DFT results

Crystal; Functional; Height of Ga relative to the top atomic plane of the clean surface [Å]; off-centre displacement of the gallium atom [Å]; Ga–Ru nearest-neighbour distance [Å]; Bader effective charge of Ga [e]; Δr_max (host atoms) [Å]
single gallium solute atom on a substitutional site 0.3 Å below the (10-11) surface of ruthenium; rev-vdW-DF2; -0.03; 0.27; 2.64; 0.28; 0.07